Calculated properties

NaAs [P21/c] was studied in DFT-r2SCAN, where its m*_DOS (electrons) equals 0.56 m_0, its effective density of states for electrons at T = 300 K equals 1.1e+19 cm^-3, its energy difference between the first and second conduction bands equals 0.58 eV, its effective hole mass equals 1.6 m_0, its valence-band density-of-states effective mass equals 4.9 m_0 and its VB effective density of states at 300 K equals 2.7e+20 cm^-3.

Cs2PbAt2Cl2 [I4/mmm] was studied in r2SCAN+rVV10, where its m*_DOS (electrons) equals 0.78 m_0, its effective density of states for electrons at T = 300 K equals 1.7e+19 cm^-3, its energy difference between the first and second conduction bands equals 0.00 eV, its effective hole mass equals 0.88 m_0, its valence-band density-of-states effective mass equals 1.7 m_0 and its VB effective density of states at 300 K equals 5.6e+19 cm^-3.

Rb2ZrSi2O7 [P21/m] was studied in DFT-r2SCAN, where its m*_DOS (electrons) equals 1.4 m_0, its effective density of states for electrons at T = 300 K equals 4.3e+19 cm^-3, its energy difference between the first and second conduction bands equals 0.14 eV, its effective hole mass equals 2.4 m_0, its valence-band density-of-states effective mass equals 3.6 m_0 and its VB effective density of states at 300 K equals 1.7e+20 cm^-3.

SrCaCu2As2 [P-3m1] was studied in DFT-r2SCAN, where its m*_DOS (electrons) equals 2.8 m_0, its effective density of states for electrons at T = 300 K equals 1.2e+20 cm^-3, its energy difference between the first and second conduction bands equals 0.17 eV, its effective hole mass equals 0.20 m_0, its valence-band density-of-states effective mass equals 0.40 m_0 and its VB effective density of states at 300 K equals 6.2e+18 cm^-3.